DFT results

The (100) surface of CuMgZnF6 (P42nm) (ending in 3 F over CuMgZn, from the bulk band edges) was studied in DFT-r2SCAN, where its electron affinity equals 6.17 eV.
A (13-1)-oriented surface of Zn2GeAs3 (Cc) (terminated by 3 As, with Zn2Ge beneath) was studied in DFT-r2SCAN, where its work function equals 5.20 eV.
Within r2SCAN with HSE06 band edges, a native W interstitial (W_i) in Zn3WN4 (Pmn21) is found to have a transition level above valence band (0/-1) of 2.80 eV, a transition level below conduction band (0/-1) of 1.05 eV, a transition level above valence band (-1/-2) of 3.60 eV and a transition level below conduction band (-1/-2) of 0.24 eV.
Within r2SCAN+rVV10 with HSE06 band edges, Cr on the Zr site (Cr_Zr) in Cs2Ac2ZrSe6 (C2/m) is found to have a transition level above valence band (+2/+1) of 0.06 eV, a transition level below conduction band (+2/+1) of 2.62 eV, a transition level above valence band (+1/-1) of 0.59 eV, a transition level below conduction band (+1/-1) of 2.09 eV, a transition level above valence band (-1/-2) of 2.53 eV and a transition level below conduction band (-1/-2) of 0.15 eV.
Within DFT-r2SCAN, the (100) surface of tetragonal YOF (P4/nmm) (ending in YOF over YOF) is found to have an outer atoms move out from slab middle (Y) of -0.17 Å, an outer atoms move out from slab middle (O) of 0.26 Å and an outer atoms move out from slab middle (F) of -0.18 Å.
A (100)-oriented surface of o-MoRuP (P-terminated, with Ru beneath) was studied in DFT-r2SCAN, where its tensile surface stress averaged over directions equals -1.1 N/m.
Within r2SCAN+rVV10, ZnBrF (P21/c) is found to have an exfoliation energy of 9.1 meV/Å², an exfoliation energy of 27 meV/atom, a layer ionisation energy of 7.83 eV and a layer electron affinity of 3.18 eV.
C on Al's site next to N on O's site in alpha-Al2O3 (R-3c) was studied in DFT-r2SCAN (remark: C_Al–N_O(+4) has rearranged away from the named sites), where its binding energy (positive if they attract) (C_Al(+1) + N_O(+3) → C_Al–N_O(+4)) equals 2.63 eV.
A (101)-oriented surface of Ba6Bi3O2 (I4/mmm) (Ba-terminated, with O beneath) was studied in r2SCAN+rVV10, where its tensile surface stress averaged over directions equals 0.6 N/m.
Pd3PtS4 (P42/m) was studied in DFT-r2SCAN, where its nearest neighbours (Pd–S) equals 2.33 Å and its nearest neighbours (Pt–S) equals 2.34 Å.
Within r2SCAN+rVV10, a neutral Bi vacancy defect (Vac_Bi) in IrBi2 (P21/c) (site 4e at 0.35 0.14 0.62, Bi-rich) is found to have a defect formation energy of 3.26 eV.
Within DFT-r2SCAN, a (301)-oriented surface of MnIr8 (I4/mmm) (MnIr8-terminated, with MnIr8 beneath) is found to have an outer atoms move out from slab middle (Ir) of -0.05 Å and an outer atoms move out from slab middle (Mn) of 0.07 Å.
A Te-on-Hg antisite (Te_Hg) in HgCdTe2 (Pmn21) was studied in r2SCAN+rVV10 with HSE06 band edges, where its transition level above valence band (+2/+1) equals 0.00 eV, its transition level below conduction band (+2/+1) equals 0.72 eV, its transition level above valence band (+1/0) equals 0.14 eV and its transition level below conduction band (+1/0) equals 0.58 eV.
The (101) surface of Al2GeO5 (Pnnm) (ending in O over O and AlGe, from the bulk band edges) was studied in DFT-HSE06, where its ionization energy equals 8.86 eV.
Within DFT-r2SCAN, a (101)-oriented surface of CaIrIn2Ga2 (Pmma) (Ga-terminated, with Ca beneath and, on the other side, Ca-terminated, with Ga beneath) is found to have a mean surface energy of 1.08 J/m² and a mean tensile surface stress averaged over directions of 0.7 N/m.
A (100)-oriented surface of MgPt5P (P4/mmm) (Pt3P-terminated, with MgPt2 beneath and, on the other side, MgPt2-terminated, with Pt3P beneath) was studied in DFT-r2SCAN, where its mean surface energy equals 2.01 J/m² and its mean tensile surface stress averaged over directions equals 2.3 N/m.